Task: estimate the HSEsol result for AcCsS₂ (R-3m, #166).
Answer: theoretical energy band gap 3.5 eV